DFT results

| formula | symmetry | theory | atomisation energy per atom within the random phase approximation (RPA) [eV atom⁻¹] | E_f (RPA) [eV atom⁻¹] |
|---|---|---|---|---|
| GaNbGe | Cmcm | the RPA on formation and cohesion (on r²SCAN's orbitals) | 4.89 | -0.37 |
| YMoN3 | C2/c | the RPA on formation and cohesion (on r²SCAN's orbitals) | 5.87 | -0.88 |